Nb3Al [P4/mmm] was studied in PBEsol (remark: doubtful), where its mean Fermi velocity equals 3.559 10⁵ m/s.
Au2InSn [P4/mmm] (at the lattice parameters of Au2AgSn) was studied in r2SCAN (remark: doubtful), where its mean Fermi velocity equals 9.304 10⁵ m/s.
ScPt2Zn [P4/mmm] was studied in vdW-DF-cx (remark: doubtful), where its mean Fermi velocity equals 7.410 10⁵ m/s.
SnSb3 [Pmm2] was studied in WC (remark: doubtful), where its mean Fermi velocity equals 6.313 10⁵ m/s.
Within HSE06, Au3Sn [Fm-3m] (remark: doubtful) is found to have a mean Fermi velocity of 12.14 10⁵ m/s.
NbPt3 [I4/mmm] ((001) plane strained biaxially by +2.4%, remaining dimensions unchanged) was studied in r2SCAN, where its mean Fermi velocity equals 4.611 10⁵ m/s, its energy relative to the unstrained cell equals 30.72 meV/atom and its mean in-plane stress, positive in tension equals 12.55 GPa.
Within PBEsol, TaSn [P63/mmc] (remark: doubtful) is found to have a mean Fermi velocity of 2.914 10⁵ m/s.
IrSe2 [R-3m] was studied in MN12-L, where its mean Fermi velocity equals 2.982 10⁵ m/s.
HfPo [Fm-3m] was studied in r2SCAN (remark: doubtful), where its mean Fermi velocity equals 5.385 10⁵ m/s.
LiTaPt2 [P4/mmm] was studied in r2SCAN (remark: doubtful), where its mean Fermi velocity equals 5.795 10⁵ m/s.
HfN [P63/mmc] (under uniaxial strain of -2.25% in the [0001] direction, other dimensions fixed) was studied in r2SCAN (remark: doubtful), where its mean Fermi velocity equals 5.218 10⁵ m/s.
Si [R-3m] was studied in WC (remark: doubtful), where its mean Fermi velocity equals 14.81 10⁵ m/s.